r2SCAN + transition-state theory gives interstitial H in amorphous In-W oxide (In:W = 14:1) (156-atom sample no. 3) (remark: a learned potential made the glass; not checked against measurements) a ratio of the proton's diffusivity to the deuteron's (at 100 °C) of 2.6, a ratio of the proton's diffusivity to the deuteron's (at 200 °C) of 2.0, a ratio of the proton's diffusivity to the deuteron's (at 300 °C) of 1.7 and a ratio of the proton's diffusivity to the deuteron's (at 400 °C) of 1.6.
r2SCAN + transition-state theory predicts that amorphous indium zinc oxide (In:Zn = 1:2 in atomic ratio) with interstitial hydrogen (independent structural model 4 with 156 atoms) (remark: a learned potential made the glass; not checked against measurements) has a ratio of the proton's diffusivity to the deuteron's (at 100 °C) of 1.4 and a ratio of the proton's diffusivity to the deuteron's (at 200 °C) of 1.3.